Computed values

Formula  Case  Method  Remark  Result
clean m-HfO2(-111)  Cl atom (bonded to 2 Hf of the surface) of reacted SOCl2 (split into ClOS (on Hf and O) and Cl (on Hf)), adsorption density 0.76 nm⁻²  r2SCAN ΔSCF on r2SCAN+rVV10 geometries  its lab check passed, but had no case like this; other products may be lower  BE(Cl 2p3/2) relative to E_vac of the surface prior to adsorption (single-line experimental calibration) 203.58 eV
Ge(100)-(2×1):H,OH with one of each on every dimer and all OH along the same edge of the row  Cl atom (bonded to Mo; one of 2 alike) of intact adsorbed MoO2Cl2, adsorption density 0.78 nm⁻²  HSE06 ΔSCF on r2SCAN+rVV10 geometries  its lab check passed, but had no case like this; less sure, as electrons probably drifted into a level that the hole pulls down  BE(Cl 2p3/2) relative to E_vac of the surface prior to adsorption (single-line experimental calibration) 203.68 eV
hydroxylated anatase TiO2(001) surface (4.7 terminal OH/nm²)  Cl atom (bonded to Hf, and to Ti of the surface; one of 3 alike) of intact adsorbed HfCl4, adsorption density 0.78 nm⁻²  r2SCAN ΔSCF on r2SCAN+rVV10 geometries  its lab check passed, but had no case like this; the real surface's full reconstruction is left out  BE(Cl 2p3/2) relative to E_vac of the surface prior to adsorption (single-line experimental calibration) 204.25 eV
pristine wurtzite ZnO(10-10)  Cl atom (in ClMoO2; bonded to Mo, and to Zn of the surface) of reacted MoO2Cl2 (split into ClMoO2 (on O and Zn) and Cl (on Zn)), adsorption density 0.75 nm⁻²  r2SCAN ΔSCF on r2SCAN+rVV10 geometries  its lab check passed, but had no case like this; other products may be lower  BE(Cl 2p3/2) relative to E_vac of the surface prior to adsorption (single-line experimental calibration) 203.85 eV
Ru(0001), with a quarter layer of O in hcp hollows (2×2)  Cl atom (in Cl4W; bonded to W, and to 2 Ru of the surface; Cl-W 2.75 Å, Cl-surface Ru 2.52 Å) of reacted WCl6 (split into Cl4W (on O and Ru) and 2 × Cl (on Ru)), coverage 0.99 per nm²  PBEsol ΔSCF on r2SCAN+rVV10 geometries  its lab check passed, but had no case like this; other products may be lower  binding energy of the Cl 2p3/2 photoemission line (zero at the Fermi level, calibrated using one measured line) 198.58 eV
pristine TiN (100) facet  Cl atom (bonded to Al, and to Ti of the surface; one of 2 alike) of intact adsorbed AlMeCl2, adsorption density 0.86 nm⁻²  r2SCAN ΔSCF on r2SCAN+rVV10 geometries  its lab check passed, but had no case like this  binding energy of the Cl 2p3/2 photoemission line (zero at the Fermi level, calibrated using one measured line) 200.15 eV
(101) face of alpha-cristobalite SiO2 carrying 4.9 hydroxyls per square nanometre as single silanols  Cl atom (in ClCrO2; bonded to Cr) of the adsorbed product of the step O-H* + CrO2Cl2 → O-CrO2Cl* + HCl, adsorption density 0.61 nm⁻²  HSE06 ΔSCF on r2SCAN+rVV10 geometries  its lab check passed, but had no case like this; the product may have lower forms; less sure, as electrons probably drifted into a level that the hole pulls down  BE(Cl 2p3/2) relative to E_vac of the surface prior to adsorption (single-line experimental calibration) 205.94 eV
bare (111)-oriented rhodium surface  Cl atom (in Cl2Ti; bonded to Ti, and to Rh of the surface; one of 2 alike) of the adsorbed product of the step TiCl3* → TiCl2* + Cl* (earlier: TiCl4 dissociates at its bond to Cl), adsorption density 1.01 nm⁻²  RPBE ΔSCF on r2SCAN+rVV10 geometries  its lab check passed, but had no case like this; the product may have lower forms  binding energy of the Cl 2p3/2 photoemission line (zero at the Fermi level, calibrated using one measured line) 198.46 eV